DFT results

| Compound | Case | Method | Remark | Result |
|---|---|---|---|---|
| bare Ir(111) | surface Ir atom (bonded to 9 Ir, and to N of the adsorbate; 0.1 Å above the adsorbate-free surface's top heavy atom) beside intact adsorbed HNMe2, coverage 0.98 per nm² | r2SCAN ΔSCF on r2SCAN+rVV10 geometries | its lab check passed, but had no case like this | core-level Ir 4f7/2 binding energy (from the Fermi level, calibrated to one measured line) 60.70 eV; core-level Ir 4f7/2 binding-energy shift (relative to the substrate's own line) -0.11 eV; initial-state part of the Ir 4f7/2 shift (relative to the substrate's own line) -0.21 eV; final-state (screening) part of the Ir 4f7/2 shift (relative to the substrate's own line) 0.10 eV |
| bare (111) face of copper | reaction HfCp(NMe2)3 → Hf(C5H5)(NMe2)2* + NMe2* (HfCp(NMe2)3 = (cyclopentadienyl)tris(dimethylamido)hafnium) at a full inhibitor layer of trichloro(propyl)silane (bound by Si(nPr)Cl3 → SiC3H7Cl2* + Cl*; 2.0 per nm²), in-plane cell area 1.48 nm², pressure of the gas 10 Pa | transition-state theory on rev-vdW-DF2//r2SCAN+rVV10 | not checked against measurements; a product has no bond to the surface, and might desorb; an unconfirmed saddle; other bonds change too; the inhibitors move aside, over an unknown barrier; the product can fall back, so it assumes a further step that takes 1 s; with estimated vibrations | log10 of the net rate per site in s⁻¹, ignoring competing reactions (150 °C) -16.8; log10 of the net rate per site in s⁻¹, ignoring competing reactions (250 °C) -16.0; log10 of the net rate per site in s⁻¹, ignoring competing reactions (350 °C) -16.2 |